| Formula | Space group | System | Functional | Remark | Result |
|---|---|---|---|---|---|
| Ni(N,N'-diisopropylacetamidinate)2* → Ni(CH<sub>3</sub>CH(CH<sub>2</sub>)NC(CH<sub>3</sub>)NCH(CH<sub>3</sub>)CH<sub>3</sub>)(N,N'-diisopropylacetamidinate)* + H* on Al/Ni-terminated NiAl(110) precovered with 1.8 CH<sub>3</sub>CH(CH<sub>2</sub>)CH<sub>3</sub> per nm² | - | 1.64 nm² cell, iPr-amd: N,N'-diisopropylacetamidinate | harmonic transition-state theory on r²SCAN+rVV10//rev-vdW-DF2 | the same calculation in rev-vdW-DF2 missed its lab check on clean surfaces' barriers; any barrier to entering the layer is left out; may be too fast, as any rise to the separated fragments isn't counted | log₁₀ of the reaction probability per gas-surface collision at 300 °C, without blocking by the layer -2.5 |
| amorphous In-Zn oxide (In:Zn = 1:1) | - | O atom (bonded to 2 In and 2 Zn at 2.01 to 2.28 Å), defect-free, quenched sample 6 | LAK on r²SCAN geometries | such values missed their lab check; a learned potential made the glass | ¹⁷O quadrupole coupling constant (C_Q) 1.51 MHz |
| MgZnSe<sub>2</sub> | No. 115 | substitutional potassium on the zinc site, alloy with ordered site occupancies | DD-RSH-CAM | a lower state may be missing; a charge may not be stable; this method missed its lab check on levels | ZPL of the conduction-band-to-defect transition (initial charge state 0) 2.88 eV; reorganisation energy λ for electron capture by a centre of charge 0 0.44 eV; avg. phonon energy (e⁻ capture at q = 0) 27 meV; lower bound on the Huang–Rhys factor S for electron capture in charge state 0 16.5; classical CC-diagram barrier to nonradiative electron trapping by a defect of charge 0 3.34 eV; PL peak position for radiative electron capture by the 0 charge state 2.44 eV |
| an O vacancy near the interface of Al2O3 on Al0.25Ga0.75N(0001) | - | 1.1 Å into the amorphous Al2O3 from interface 1, the Ga face, (0001), of Al0.25Ga0.75N against Al2O3, total charge 0, reaction: the O vacancy + H2 → 2 H on its cations | r²SCAN+rVV10 | one path at one site in one model; a doubtful saddle; no saddle lies above both ends; not checked against measurements | reverse activation energy 2.13 eV |